| formula | symmetry | system | theory | remark | result |
|---|---|---|---|---|---|
| NbTaSi₂C₄ | P3m1 | uniaxial strain ∥ [112̄0]: -1.6% | r2SCAN meta-GGA | - | density of electronic states g(E) within roughly 0.2 eV on either side of the Fermi level 0.354 states/eV per atom; E_strain 3.565 meV per atom; axial stress under uniaxial loading (tensile positive) -5.737 GPa |
| Ta2MoSi | Ama2 | - | HSEsol | doubtful: the average over energy may be far from the value at the Fermi level itself, and can even change the other way | density of electronic states g(E) within roughly 0.2 eV on either side of the Fermi level 0.311 states/eV per atom |